## AlN (space group P63mc), ordered alloy with Be on 1 of 8 Al sites, wurtzite structure, neutral Al7BeN8 cell of symmetry P3m1, in shear on (10-10) along [-12-10], other stresses relaxed
r2SCAN results
ΔV/V$_0$ at shear strain γ = 1.4%: 0.0 %
ΔV/V$_0$ at shear strain γ = 3.5%: 0.0 %
ΔV/V$_0$ at shear strain γ = 7%: -0.1 %
ΔV/V$_0$ at shear strain γ = 10.5%: -0.2 %
ΔV/V$_0$ at shear strain γ = 14%: -0.6 %
ΔV/V$_0$ at shear strain γ = 17.5%: -1.0 %

## cubic Rh (space group #225), in biaxial tension in (100), equal strains in the plane, free along its normal
r2SCAN results
remark: run without spin, though a magnetic state lies lower at the highest stress; past the first instability in r2SCAN
dilatation (V − V$_0$)/V$_0$ at ε$_{biaxial}$ = 8%: 8.0 %
dilatation (V − V$_0$)/V$_0$ at ε$_{biaxial}$ = 9.3%: 8.8 %
dilatation (V − V$_0$)/V$_0$ at ε$_{biaxial}$ = 10%: 9.1 %
dilatation (V − V$_0$)/V$_0$ at ε$_{biaxial}$ = 10.5%: 9.1 %
dilatation (V − V$_0$)/V$_0$ at ε$_{biaxial}$ = 11%: 9.0 %
dilatation (V − V$_0$)/V$_0$ at ε$_{biaxial}$ = 12%: 8.2 %

## cubic MgO (space group #225), in shear on (001) along [100], other stresses relaxed
r2SCAN results
ΔV/V$_0$ at shear strain γ = 1.4%: 0.0 %
ΔV/V$_0$ at shear strain γ = 3.5%: 0.0 %
ΔV/V$_0$ at shear strain γ = 7%: 0.0 %
ΔV/V$_0$ at shear strain γ = 10.5%: 0.1 %
ΔV/V$_0$ at shear strain γ = 14%: 0.3 %
ΔV/V$_0$ at shear strain γ = 17.5%: 0.8 %

## cubic Al (space group #225), in uniaxial strain normal to (110), lateral lattice held
r2SCAN results
remark: past the first instability in r2SCAN
volume change at 18% tensile strain: 18.0 %
volume change at 21% tensile strain: 21.0 %
volume change at 24% tensile strain: 24.0 %
volume change at 27% tensile strain: 27.0 %
volume change at 30% tensile strain: 30.0 %
volume change at 33% tensile strain: 33.0 %

## monoclinic Ga$_2$O$_3$ (space group #12), β-gallia-type structure, axes b < c < a, β = 104°, in uniaxial strain normal to (100), lateral lattice held
r2SCAN results
volume change at 1.2% tensile strain: 1.2 %
volume change at 3% tensile strain: 3.0 %
volume change at 6% tensile strain: 6.0 %
volume change at 7.5% tensile strain: 7.5 %

## monoclinic HfO$_2$ (space group #14), baddeleyite structure, axes a < b < c, β = 100°, in compression along [001], other stresses relaxed
r2SCAN results
remark: past the first instability in r2SCAN
(V − V$_0$)/V$_0$ at 20% strain in compression: -13.6 %
(V − V$_0$)/V$_0$ at 22% strain in compression: -14.8 %
(V − V$_0$)/V$_0$ at 24% strain in compression: -15.8 %
(V − V$_0$)/V$_0$ at 25% strain in compression: -15.9 %
(V − V$_0$)/V$_0$ at 25.5% strain in compression: -15.8 %

## CoSi2 (space group Fm-3m), fluorite-type structure, in compression along [110], other stresses relaxed
r2SCAN results
remark: past the first instability in r2SCAN
(V − V$_0$)/V$_0$ at 6% strain in compression: -1.3 %
(V − V$_0$)/V$_0$ at 8% strain in compression: -1.6 %
(V − V$_0$)/V$_0$ at 10% strain in compression: -2.0 %
(V − V$_0$)/V$_0$ at 12% strain in compression: -2.6 %
(V − V$_0$)/V$_0$ at 12.5% strain in compression: -2.6 %
(V − V$_0$)/V$_0$ at 13% strain in compression: -2.7 %

## GaAs (space group F-43m), in uniaxial strain normal to (100), lateral lattice held
r2SCAN results
volume change at 1.2% tensile strain: 1.2 %
volume change at 3% tensile strain: 3.0 %
volume change at 6% tensile strain: 6.0 %
volume change at 9% tensile strain: 9.0 %
volume change at 12% tensile strain: 12.0 %
volume change at 15% tensile strain: 15.0 %

## Ta (space group Im-3m), in tension along [210], other stresses relaxed
r2SCAN results
volume change at 1% tensile strain: 0.3 %
volume change at 2.5% tensile strain: 0.7 %
volume change at 5% tensile strain: 1.5 %
volume change at 7.5% tensile strain: 2.3 %
volume change at 10% tensile strain: 2.9 %
volume change at 12.5% tensile strain: 3.8 %

## cubic Au (space group #225), in tension along [111], other stresses relaxed
r2SCAN results
remark: past the first instability in r2SCAN
volume change at 18.8% tensile strain: 8.2 %
volume change at 20% tensile strain: 9.0 %

## GaN (space group P63mc), wurtzite structure, in tension along [10-10], other stresses relaxed
r2SCAN results
volume change at 15% tensile strain: 8.7 %
volume change at 17.5% tensile strain: 10.7 %
volume change at 20% tensile strain: 13.1 %
volume change at 22.5% tensile strain: 19.5 %

## cubic Si (space group #227), under a constant hydrostatic tension of 2 GPa, in tension along [100], other stresses relaxed, stress and strain counted from the hydrostatic state
r2SCAN results
volume change at 1% tensile strain: 0.5 %
volume change at 2.5% tensile strain: 1.3 %
volume change at 5% tensile strain: 2.7 %
volume change at 7.5% tensile strain: 4.2 %
volume change at 10% tensile strain: 5.8 %
volume change at 12.5% tensile strain: 7.6 %

## hexagonal TaN (space group #187), WC-type structure, in compression along [2-1-10], other stresses relaxed
r2SCAN results
remark: past the first instability in r2SCAN
(V − V$_0$)/V$_0$ at 22% strain in compression: -14.3 %
(V − V$_0$)/V$_0$ at 22.8% strain in compression: -14.5 %
(V − V$_0$)/V$_0$ at 23.4% strain in compression: -14.4 %
(V − V$_0$)/V$_0$ at 24% strain in compression: -13.7 %
(V − V$_0$)/V$_0$ at 26% strain in compression: -12.3 %

## cubic NiAl (space group #221), under a constant hydrostatic pressure of 8 GPa, in tension along [100], other stresses relaxed, stress and strain counted from the hydrostatic state
r2SCAN results
volume change at 30% tensile strain: 5.8 %
volume change at 32.5% tensile strain: 6.9 %
volume change at 35% tensile strain: 8.2 %
volume change at 37.5% tensile strain: 9.6 %

## cubic PtAl$_2$ (space group #225), fluorite-type structure, in tension along [110], other stresses relaxed
r2SCAN results
remark: past the peak, where the crystal may have given way; past the first instability in r2SCAN
volume change at 22.5% tensile strain: 0.7 %

## orthorhombic TiSi$_2$ (space group #70), C54 structure, axes b < a < c, in tension along [010], other stresses relaxed
r2SCAN results
volume change at 1% tensile strain: 0.8 %
volume change at 2.5% tensile strain: 1.9 %
volume change at 5% tensile strain: 3.9 %
volume change at 7.5% tensile strain: 6.0 %
volume change at 10% tensile strain: 8.0 %
volume change at 12.5% tensile strain: 10.1 %

## Ge (space group Fd-3m), under a constant hydrostatic pressure of 8 GPa, in tension along [111], other stresses relaxed, stress and strain counted from the hydrostatic state
r2SCAN results
volume change at 1% tensile strain: 0.6 %
volume change at 2.5% tensile strain: 1.5 %
volume change at 5% tensile strain: 3.1 %
volume change at 7.5% tensile strain: 4.7 %
volume change at 10% tensile strain: 6.4 %
volume change at 12.5% tensile strain: 8.2 %

## cubic Ir (space group #225), in uniaxial strain normal to (110), lateral lattice held
r2SCAN results
volume change at 1.2% tensile strain: 1.2 %
volume change at 3% tensile strain: 3.0 %
volume change at 6% tensile strain: 6.0 %
volume change at 9% tensile strain: 9.0 %

## cubic Mo (space group #229), in tension along [110], other stresses relaxed
r2SCAN results
remark: past the first instability in r2SCAN
volume change at 22.5% tensile strain: 11.8 %
volume change at 25% tensile strain: 13.4 %
volume change at 27.5% tensile strain: 15.1 %
volume change at 30% tensile strain: 16.7 %
volume change at 32.5% tensile strain: 18.4 %
volume change at 35% tensile strain: 20.1 %

## cubic Pt (space group #225), in shear on (110) along [001], other stresses relaxed
r2SCAN results
remark: a lower, probably false magnetic state was set aside; past the first instability in r2SCAN
ΔV/V$_0$ at shear strain γ = 7%: 0.4 %
ΔV/V$_0$ at shear strain γ = 10.5%: 0.9 %
ΔV/V$_0$ at shear strain γ = 12.2%: 1.2 %
ΔV/V$_0$ at shear strain γ = 13.1%: 1.3 %
ΔV/V$_0$ at shear strain γ = 14%: 1.5 %
ΔV/V$_0$ at shear strain γ = 15.8%: 1.9 %

## rhombohedral LiTaO$_3$ (space group #161), LiNbO3-type structure, in tension along [2-1-10], other stresses relaxed
r2SCAN results
volume change at 1% tensile strain: 0.6 %
volume change at 2.5% tensile strain: 1.6 %
volume change at 5% tensile strain: 3.4 %
volume change at 7.5% tensile strain: 5.4 %
volume change at 8.1% tensile strain: 6.1 %
volume change at 8.8% tensile strain: 6.8 %

## SiO2 (space group P3121), α-quartz structure, in uniaxial strain normal to (11-20), lateral lattice held
r2SCAN results
volume change at 34.5% tensile strain: 34.5 %
volume change at 36% tensile strain: 36.0 %

## cubic W (space group #229), in shear on (123) along [11-1], other stresses relaxed
r2SCAN results
ΔV/V$_0$ at shear strain γ = 21%: 1.9 %
ΔV/V$_0$ at shear strain γ = 22.5%: 2.1 %
ΔV/V$_0$ at shear strain γ = 24.5%: 2.4 %
ΔV/V$_0$ at shear strain γ = 28%: 2.8 %

## tetragonal WSi$_2$ (space group #139), C11b structure, in biaxial tension in (110), equal strains in the plane, free along its normal
r2SCAN results
dilatation (V − V$_0$)/V$_0$ at ε$_{biaxial}$ = 0.8%: 1.3 %
dilatation (V − V$_0$)/V$_0$ at ε$_{biaxial}$ = 2%: 3.4 %
dilatation (V − V$_0$)/V$_0$ at ε$_{biaxial}$ = 4%: 6.8 %
dilatation (V − V$_0$)/V$_0$ at ε$_{biaxial}$ = 6%: 10.2 %
dilatation (V − V$_0$)/V$_0$ at ε$_{biaxial}$ = 8%: 13.8 %